Computed values

Sc4AsS3 (space group I4/mmm, no. 139) by optB86b-vdW (remark: doubtful: it includes the strain energy of another functional's geometry) => ΔEf -1.93 eV/atom
Hf2V3Pt (space group R-3m, no. 166) by PBEsol => elastic modulus C33 333.1 GPa, elastic modulus C44 90.15 GPa, Drude ħω_p (rms average over x, y and z) 3.139 eV, Drude ħω_p (ab-plane component) 3.403 eV, ħω_p,c 2.532 eV, orientation-averaged ρλ product 14.89 10⁻¹⁶ Ω m²
MgZnO2 (space group P4/mmm, no. 123) by PBEsol => mean atomic volume 9.6 Å³/atom
Ge3InGaTe6 (space group R3m, no. 160), keeping the Ge3BiGaTe6 lattice by r2SCAN+rVV10 => lowest ω_opt(Γ) (< 0 if imaginary) 20.71 cm⁻¹
Zr2ZnAl3 (space group R-3m, no. 166) by r2SCAN => ρ0λ along c 25.92 10⁻¹⁶ Ω m²
La2YScO6 (space group P-6m2) by PBEsol => S-wave velocity of the polycrystalline material 2.898 km s⁻¹, Debye temperature from elastic constants 361.8 K
Au6LiAg (space group Cmmm, no. 65) by BEEF-vdW => mean atomic volume 18.1 Å³/atom
Zr6AlO (space group R-3) by MACE-MPA-0 (machine-learned potential) => elastic modulus C44 28.58 GPa, isotropic Poisson ratio (VRH) 0.386, polycrystalline longitudinal elastic wave velocity vl 4.601 km s⁻¹, S-wave velocity of the polycrystalline material 1.979 km s⁻¹, Debye temperature from elastic constants 247.0 K
HfZrCSe (space group R3m, no. 160) by PBEsol => elastic modulus C33 324.3 GPa, elastic modulus C44 143.2 GPa, Drude ħω_p (rms average over x, y and z) 1.650 eV, Drude ħω_p (ab-plane component) 1.792 eV, ħω_p,c 1.321 eV, orientation-averaged ρλ product 76.50 10⁻¹⁶ Ω m²
MgNi2O3 (space group C2/m, no. 12) by r2SCAN (remark: doubtful) => effective mass of electrons 1.64 m0
GeTiO4 (space group Cc, no. 9), keeping the GeSiO4 lattice by r2SCAN => average nearest-neighbour interatomic distance 1.743 Å, average distance from the Ti site to its 4 nearest neighbors 1.802 Å
K6B2Sb2AsP (space group P1) by PBEsol => static εr 10.2
Y2Sc2Se3S (space group Pm, no. 6), ε_biax = -3% in the (001) plane by r2SCAN => maximum first-shell bond length around yttrium 2.940 Å, strain component in the direction normal to (001) 2.572 %
Ti3Mo3Si4 (space group Amm2, no. 38) by PBEsol (remark: without LO-TO splitting) => ω_max(Γ) 477 cm⁻¹
ZnGa2STe2Se (space group P1, no. 1) by PBEsol => hole effective mass (harmonic mean over directions) 0.217 m0, Hill-averaged shear modulus GH 23.19 GPa, polycrystalline Young's modulus (Hill) 58.20 GPa, highest phonon frequency at q = 0 for the cell used in the calculation 312.9 cm⁻¹, formation energy referenced to the P1 phases of ZnGa2SSe3 and ZnGa2STe3 12.90 meV atom⁻¹, isotropic Poisson ratio (VRH) 0.255
δ-NbNi3, +1.6% equibiaxial strain in (010), other strain components zero by PET-OMat-S (machine-learned potential) (remark: without LO-TO splitting) => ω_max(Γ) 242 cm⁻¹
10H-SiC (space group P3m1), at 8 GPa by r2SCAN => ΔV/V0 -3.244 %
SrFe2O6 (space group P-31m) by OFR2 (remark: not the ground state) => ΔEf -1.69 eV/atom
CaNi3ZnAl (space group P2/m, no. 10), -1% uniaxial deformation along [100] by PBEsol => electronic density of states near the Fermi level (within about 0.2 eV) 0.562 states/eV per atom, strain energy per atom 0.656 meV atom⁻¹, σ_uniaxial (tensile > 0) -1.442 GPa
TiAgAu (space group I4mm, no. 107) by PBEsol => elastic modulus C33 258.0 GPa, elastic modulus C44 78.60 GPa, largest single-site spin moment (m_max) 0.302 μ_B
V5Pb (space group Cmmm, no. 65) by r2SCAN => mean atomic volume 14.8 Å³/atom
Au2AgIn2Sn (space group P-4m2, no. 115), ε_biax = -2.25% in the (001) plane by rMS-RPBEl (remark: doubtful) => strain energy per atom 3.336 meV atom⁻¹
Ag3SbTe4 (space group C2/m, no. 12) by PBEsol => mean atomic volume 25.5 Å³/atom
BaAgAuTe2 (space group Cmme, no. 67) by optPBE-vdW => hole effective mass (harmonic mean over directions) 0.299 m0